Simulation summary

C₁₈H₁₂N₂O₂ in C2, no. 5 (pressurized to 4 GPa) was studied in PET-OMat-S+D3(BJ) (machine-learned potential), where its minimum optical phonon frequency ω_min at the Γ point (imaginary modes negative) equals 89.89 cm-1.